DFT results

AlN (P63mc) with Se on 2.78% of the N sites (1.3×10²¹ cm⁻³), periodic array of neutral dopants, at the undoped r2SCAN lattice, site symmetry m, no spin-orbit coupling | DFT (r2SCAN) (remark: not checked against measurements) | zone-folding-corrected conduction-band group velocity relative to the undoped band's, at the Fermi level that one electron per dopant would give: 0.93 | spectral weight retained by the unfolded CB at the energy that one electron per dopant would fill it to: 76 % | site-projected CB weight on Se (at the filling level for 1 electron/dopant): 1.6 % | projection of the pristine host conduction band onto the atom the dopant replaces, at the Fermi energy assuming one electron per dopant: 1.0 %
amorphous In-Ga-Zn oxide (In:Ga:Zn = 10:1:1), O atom (bonded to 2 In and 1 Ga at 1.84 to 2.15 Å), defect-free, quenched sample 7 | r2SCAN with semicore states (remark: such values missed their lab check; a learned potential made the glass) | C_Q (e²qQ/h) of ¹⁷O: 5.01 MHz
noncrystalline SiO2 surface with 4.1 OH per 100 Å², etch step (*O)SiF3 + Cl2(g) → *OCl + SiClF3(g) (Cl2 breaking the last Si-O back bond; once the site has reacted with 1 HF), initial d(Si-F) = 1.56, 1.57, 1.58 Å and d(Si-O) = 1.59 Å at the reacting Si, 1.59 Å bond broken, cell area 1.45 nm² | RPBE//r2SCAN+rVV10 (remark: r2SCAN+rVV10 missed its lab check on barriers; a lower path may exist; one patch of a glass that a learned potential made; one site of one small amorphous model; the surface is metastable, as it has a lower form) | activation energy from the adsorbed state: 3.76 eV | transition-state energy relative to the separated reactants: 3.80 eV | reverse barrier from the adsorbed products: 2.35 eV | overall Ea (max. rise from any state to a later one, incl. desorption): 3.80 eV
bulk BAs (F-43m) in which 1.56% of the arsenic sites are occupied by germanium (impurity density 5.7×10²⁰ cm⁻³), non-SOC calculation, ordered array of neutral impurities, host at its undoped r2SCAN lattice constants | TASK on r2SCAN geometries (remark: not checked against measurements) | dopant-induced VB edge shift (host-core reference): 0.094 eV | fraction of spectral weight preserved at the valence band edge: 97 % | germanium character of the valence band edge: 2.8 % | dopant-induced CB edge shift (host-core reference): 0.038 eV | fraction of spectral weight preserved at the conduction band edge: 99 % | CBM weight on Ge: 0.5 %
ZB indium phosphide, In_P defect, charge 0, spin 1, about C3v symmetry, nucleus: In with 4 In at 2.65 to 2.79 Å, part of the defect and with the most spin | hybrid DFT (HSE06) | Voronoi spin population of the atom: 0.575 electrons | net s-electron spin within the atom's projector augmented-wave sphere: 0.008 electrons | PAW-sphere p spin population of the atom: 0.547 electrons | d-orbital spin population in the atom's PAW sphere: 0.023 electrons
clean Si0.5Ge0.5(100) with the p(2×2) buckled-dimer reconstruction, recoil ejection of Si from the surface, outward normal recoil of Si (2 Si-Si, 1 Si-Ge surface bonds, depth 0.94 Å below the top atom), cell area 1.22 nm², 0 K | DFT (r2SCAN) (remark: Bader's method divides the host's own bonds unreliably) | net Bader charge of the kicked silicon atom prior to recoil: -0.15 e | avg. Bader charge (bonded Ge neighbors, pre-kick): 0.01 e | avg. Bader charge (bonded Si neighbors, pre-kick): 0.18 e
a shorted capacitor of wurtzite AlN (0001) between Pt(111) electrodes, 8 cation planes thick, fcc Pt strained to fit the film, single domain, with 1/3 O added for each outermost cation at its top interface, polarized away from the top interface | r2SCAN+rVV10 (remark: not checked against measurements) | mean bulk cation–anion polar displacement along the out-of-plane direction: 0.59 Å
layered hexagonal AlN alloyed with Be and Hf (8.33% and 8.33% of the cation sublattice, respectively), flat layers imposed, fully relaxed, single Al40Be4Hf4N48 SQS | DFT-PBEsol (remark: the same calculation in HSE06 missed its lab check) | calculated energy gap (counting any defect levels): 2.23 eV
HO2⁻-mediated Ge–Ge bond oxidation of the Ge model cluster Ge(GeH3)(OH)F–GeH3 in water, stepwise oxidative pathway, 1 M etchant, 3 added explicit waters | PBE0-D3(BJ)/SMD//B3LYP-D4 (remark: this method missed its lab check) | free energy of the pre-reaction complex with respect to the isolated reactants at 25 °C: -4.7 kJ/mol | Gibbs free energy of the first transition state (Ge-O bond formation) relative to the separated reactants at 25 °C: 19.5 kJ/mol | Gibbs free energy of the intermediate (adduct) relative to the separated reactants at 25 °C: -8.7 kJ/mol | Gibbs free energy change from the free reactants to the second transition state (Ge–O bond forms as the Ge–Ge and O–O bonds break) at 25 °C: 46.5 kJ/mol | free energy of the product complex with respect to the isolated reactants at 25 °C: -369.7 kJ/mol
vacuum-separated Hf0.5Zr0.5O2 (101) slab containing 6 cation planes and constructed from the tetragonal structure (space group P42/nmc), indices relative to a 3.6 × 3.6 × 5.2 Å cell, Hf and Zr ordered in alternate planes, without passivation, 2 Dy_Hf and 1 O vacancy per 45 Å² cell, dopants in the slab's central layers | r2SCAN+rVV10 (remark: not checked against measurements; the doped film is only metastable) | average effective coordination number of Dy: 7.25 | average Dy–ligand distance in the first coordination shell: 2.311 Å | mean Bader charge qB of dysprosium: 2.13 e | closest Dy···Dy contact distance: 3.54 Å | shortest Dy–V_O distance: 4.09 Å | mean bond-vector change far from the dopant atoms: 0.13 Å
monoclinic hafnium oxide (P2_1/c, No. 14), nearest-neighbor Ti_Hf–Zr_Hf pair, charge -2, spin 1, about C1 symmetry, nucleus: O with 1 Zr at 1.96 Å, 1 Hf at 2.05 Å and 1 Ti at 2.14 Å, 2.14 Å from the atom with the most spin | hybrid DFT (HSE06) | isotropic hyperfine parameter a for ¹⁷O: 3.58 MHz | ¹⁷O dipolar hyperfine coupling T (A∥ = a_iso + 2T): 0.26 MHz | ¹⁷O quadrupole coupling constant: -0.47 MHz | electric field gradient asymmetry parameter: 0.66 | Voronoi spin population of the atom: 0.041 electrons | net s-electron spin within the atom's projector augmented-wave sphere: -0.001 electrons
diffusion of the pair of substitutional Zr and a vacancy on Al sites along the Σ5 (310)[001] symmetric tilt grain boundary in CsCl-type IrAl | RPBE (remark: not checked against measurements) | E_seg relative to the same defect in bulk IrAl (negative = bound): -1.86 eV